Calculated properties

Calculations on Be2Si2BiSb3 [C2, monoclinic] with DFT-HSE06 yield a conduction-band effective mass of 0.30 m_e.

Calculations on Pd5In7 [I4mm, tetragonal] with SevenNet-l3i5 (machine-learned potential) yield a G_VRH of 18.45 GPa, a modulus of elasticity (Hill average) of 51.68 GPa, a C11 of 113.4 GPa, a C12 of 83.97 GPa, a C13 of 71.85 GPa and a C33 of 104.0 GPa.